Computed values

[r2SCAN ΔSCF] rhombohedral LaAlO3 (R-3c), Si on Al's site next to a vacancy of La, charge -2, atom: Si with 6 O at 1.79 to 1.85 Å, part of the defect (remark: such values missed their lab check; the frozen core may make Si's shifts 10 to 20% too large): Si 2p XPS chemical shift vs. Si on the Al site (q = +1) = -0.30 eV, initial-state Si 2p binding-energy shift with respect to the Si_Al defect with charge +1 = -0.31 eV, final-state contribution to the Si 2p core-level shift relative to Si on the Al site in charge state +1 = 0.01 eV
[r2SCAN+rVV10] short-circuited Rh(111)/Hf0.5Zr0.5O2(111)/Rh(111) capacitor with the film in the ferroelectric Pca2_1 phase, 6 cation planes thick, ordered alloy, fcc Rh strained to fit the film, abrupt single-domain model, polarization counted from cubic fluorite, with 1/2 N added for each outermost cation at its top interface, polarized away from the top interface (remark: not checked against measurements): out-of-plane polarization at the film center normalized to the bulk value = 83 %
[DFT-HSE06] near-interface Zn_Al in an a-Al2O3/a-In3GaZn2O8 stack, interface 1, depth 0.3 Å into a-In3GaZn2O8, 5 oxygen neighbors (remark: one site in one model; a metastable level; involves a charge at which the stack's own anions bond to each other; not converged with the cell's size; this method missed its lab check): E(+1/0) − EV, with EV of amorphous In3GaZn2O8 = 1.10 eV, energy from the +1/0 transition level up to the amorphous In3GaZn2O8 CBM = 1.16 eV, E(+1/0) − EV, with EV of amorphous Al2O3 = 0.93 eV, energy from the +1/0 transition level up to the amorphous Al2O3 CBM = 4.51 eV
[DD-RSH-CAM] cubic GaAl3P4 (#215), point defect Mo(Ga), ordered phase of the alloy: shortest Mo–P separation, defect charge +1 = 2.38 angstrom, Δr(Mo) from the lattice site, q = +1 = 0.01 angstrom, shortest Mo–P separation, defect charge 0 = 2.41 angstrom, Δr(Mo) from the lattice site, q = 0 = 0.09 angstrom, shortest Mo–P separation, defect charge -1 = 2.45 angstrom, Δr(Mo) from the lattice site, q = -1 = 0.01 angstrom
[harmonic transition-state theory on r2SCAN+rVV10//rev-vdW-DF2] elementary step HI* + O* ⟶ OH* + I* on O-precovered Mo(110) at 10.7 O per nm², cell cross-section 1.12 nm^2 (remark: the same calculation in rev-vdW-DF2 missed its lab check on clean surfaces' barriers; the layer has a lower arrangement that the search missed): lg(kf/s⁻¹) at 200 °C, site-normalised, unit coverages = 5.6, lg(kf/s⁻¹) at 300 °C, site-normalised, unit coverages = 6.8, lg(kf/s⁻¹) at 400 °C, site-normalised, unit coverages = 7.7, log10 of the reverse rate coefficient in s⁻¹ per surface site at 300 °C, for unit coverages of the reacting species = -3.7
[PW6B95-D3(BJ)//ωB97X-D3(BJ)] Sn(CH3)4 + HCOOH → Sn(HCOO)(CH3)3 + CH4 (gas-phase protonolysis) (remark: the same calculation in ωB97M-V missed its lab check on activation energies): activation enthalpy at 298 K relative to the separated reactants on the singlet surface = 97.4 kJ mol⁻¹
[LAK on r2SCAN geometries] amorphous oxide with a metal composition of In:Ga:Zn = 1:1:2, Zn atom (bonded to 4 O; 2.90 Å from the defect) at interstitial H (charge +1; as a hydroxyl; nearest metals Ga at 2.5 Å, In at 2.7 Å, Zn at 2.7 Å, Zn at 2.7 Å and Zn at 2.9 Å) (remark: such values missed their lab check; a learned potential made the glass): C_Q (e²qQ/h) of ⁶⁷Zn = 28.4 MHz
[DFT-HSE06] S substituting for Si, plus added H, near the interface of the HfO2/SiO2 stack on Si0.75Ge0.25(001) strained to Si, 2.5 Å inside Si0.75Ge0.25 from interface 1, the top Si0.75Ge0.25 (001) surface capped by SiO2 (remark: one site in one model; includes a wider rearrangement of the stack; not checked against measurements): energy required to remove the H atom to a free neutral atom at fixed defect charge +1 = 2.79 eV, energy released on binding a free H atom when EF lies at the top of the Si0.75Ge0.25 valence band = 2.77 eV, H binding energy Eb (free-atom reference, positive if bound, EF at Si0.75Ge0.25 midgap) = 2.79 eV, Eb vs. free H atom (EF = Ec of Si0.75Ge0.25, > 0 if bound) = 2.74 eV
[DFT-HSE06] O-site N with added H close to the a-HfO2/a-In2O3 interface, depth in a-In2O3 = 2.3 Å, relative to interface 1 (remark: one site in one model; the passivant doesn't stay bonded at the defect; its depth differs with its charge): M_tot (spin) for charge state +6 = 0.00 μ_B
[optB88-vdW//rev-vdW-DF2] reaction N2H4* → 2 NH2* on Ru(10-15) precovered with 2.4 Me-amd per nm², 1.69 nm² cell, Me-amd: N,N'-dimethylacetamidinate (remark: not checked against measurements): reaction energy at infinite separation of the adsorbed species = -2.02 eV
[transition-state theory on RPBE//r2SCAN+rVV10] clean aluminum (111) surface, reaction InMe3 → InMe2* + Me* (dissociative adsorption), periodic surface cell, 1.10 nm² (remark: r2SCAN+rVV10 missed its lab check on barriers): decadic logarithm of the rate per available site in 1/s, from the gas phase over the barrier, at 1 Torr and 400 °C = -2.7
[LAK on r2SCAN geometries] amorphous oxide with a metal composition of In:Ga:Zn = 2:3:1, O atom (bonded to 2 In and 1 Ga; 2.55 Å from the defect) at an O vacancy (charge +2; the missing O was bonded to 2 In, 1 Ga and 1 Zn; nearest metals In at 2.3 Å, Zn at 2.3 Å, In at 2.9 Å, Ga at 2.9 Å and Ga at 3.4 Å) (remark: such values missed their lab check; a learned potential made the glass): ¹⁷O QCC (C_Q) = -2.78 MHz
[rev-vdW-DF2] otherwise H-covered Si(001)-2×1, band of the antisymmetric Ge-H stretch of GeH2 bonded to two Ge (one mode per cell) at the reacting site after the step Ge2H6(g) → Ge2H5* + H* (at the two atoms of one dimer (bare Ge and bare Ge)), 2.4 nm² cell (remark: the product may have lower forms): harmonic frequency = 2038 cm⁻¹
[RPBE on r2SCAN geometries] orthorhombic RhSi (rhodium monosilicide) (#62), Pd impurity, rich limits from the elemental reference phases or the onset of spontaneous vacancy formation, neglecting secondary compound phases (remark: not checked against measurements): activation energy for interstitial diffusion at equilibrium under Rh-rich conditions, referenced to the most stable site = 2.75 eV, activation energy for interstitial diffusion at equilibrium under Si-rich conditions, referenced to the most stable site = 4.33 eV
[r2SCAN+rVV10 on rescaled rev-vdW-DF2 geometries] migration of the B atom deeper into Cu at its (100) surface, θ_B = 1.7 atoms/nm², lowest surface minimum → lowest subsurface minimum ≤ 2.15 Å deep (remark: not checked against measurements): overall activation energy (no ZPE) = 0.65 eV
[HISS] Ge (germanium), Al(Ge)–Al(Ge) pair, spin magnetic moments of 0 and 1 μB in charge states 0 and -1, respectively (remark: a lower electronic state was found; the pair isn't bound at some charges; the carrier changes its orbital on the way; such barriers missed their lab check, and real ones can be far lower): classical hole-capture energy barrier from the crossing of the configuration-coordinate curves, initial charge -1 = 0.02 eV